Calculated properties

| compound | case | theory | remark | minimum bond length from adsorbed-species carbon to surface rhodium [angstrom] | minimum bond length from adsorbed-species iodine to surface rhodium [angstrom] | longest C-H bond length in the adsorbate [angstrom] | d(C–C) in the adsorbate [angstrom] | C–I bond distance in the adsorbate [angstrom] |
|---|---|---|---|---|---|---|---|---|
| CH$_2$CH$_2$I adsorbed on Rh(111) with an I precoverage of 5.0 nm⁻² | surface cell area 1.01 nm² | rev-vdW-DF2 | an adsorbed state may be short-lived | 2.13 | 2.64 | 1.10 | 1.49 | 2.25 |